Calculations on Ga2AlBN4 [P-42m] with PBE yield a calculated smallest direct gap of 3.025 eV.